TlPb₂CeBr₈ (thallium lead cerium bromide) (space group P2/m) by r2SCAN+U => electron effective mass for density of states calculations 11 m_0, conduction-band effective DOS at 300 K 9.3e+20 per cm³, gap to the next-higher conduction band in the same spin channel 0.00 eV, spin splitting between the conduction band edges 0.62 eV, valence-band density-of-states effective mass 19 m_0, VB effective density of states at 300 K 2.1e+21 per cm³
Ce3NpO8 (space group R-3m) by r2SCAN => electron effective mass for density of states calculations 18 m_0, conduction-band effective DOS at 300 K 2e+21 per cm³, gap to the next-higher conduction band in the same spin channel 0.00 eV, spin splitting between the conduction band edges 0.02 eV, valence-band hole effective mass 8.8 m_0, valence-band density-of-states effective mass 9.3 m_0
Rb3(B12H12)At (space group R-3m) by r2SCAN => electron effective mass for density of states calculations 0.40 m_0, conduction-band effective DOS at 300 K 6.3e+18 per cm³, energy separation to the next conduction band 0.90 eV, valence-band hole effective mass 2.5 m_0, valence-band density-of-states effective mass 9.8 m_0, VB effective density of states at 300 K 7.7e+20 per cm³
N2 O1 Sr1 Ta1 (space group C2/m) by r2SCAN => electron effective mass for density of states calculations 1.5 m_0, conduction-band effective DOS at 300 K 4.6e+19 per cm³, energy separation to the next conduction band 0.60 eV, valence-band hole effective mass 2.6 m_0, valence-band density-of-states effective mass 11 m_0, VB effective density of states at 300 K 9.2e+20 per cm³
CuCoS₂ (copper cobalt sulfide) (space group R-3m) by r2SCAN => electron effective mass for density of states calculations 1.8 m_0, conduction-band effective DOS at 300 K 5.8e+19 per cm³, energy separation to the next conduction band 1.54 eV, valence-band hole effective mass 1.1 m_0, valence-band density-of-states effective mass 3.0 m_0, VB effective density of states at 300 K 1.3e+20 per cm³
CdSnP₁₄ (cadmium tin phosphide) (space group Pnma) by r2SCAN => electron effective mass for density of states calculations 4.2 m_0, conduction-band effective DOS at 300 K 2.2e+20 per cm³, energy separation to the next conduction band 0.00 eV, valence-band hole effective mass 1.0 m_0, valence-band density-of-states effective mass 2.3 m_0, VB effective density of states at 300 K 9e+19 per cm³
C₄H₇CuNO₅ (space group P2₁/c) by r2SCAN+rVV10 => electron effective mass for density of states calculations 5.4 m_0, conduction-band effective DOS at 300 K 3.2e+20 per cm³, gap to the next-higher conduction band in the same spin channel 0.00 eV, spin splitting between the conduction band edges 2.63 eV, valence-band hole effective mass 7.1 m_0, valence-band density-of-states effective mass 8.3 m_0
AgHgGaBr₄ (silver mercury gallium bromide) (space group I-4) by r2SCAN+rVV10 => electron effective mass for density of states calculations 5.8 m_0, conduction-band effective DOS at 300 K 3.5e+20 per cm³, energy separation to the next conduction band 0.98 eV, valence-band hole effective mass 0.63 m_0, valence-band density-of-states effective mass 0.69 m_0, VB effective density of states at 300 K 1.4e+19 per cm³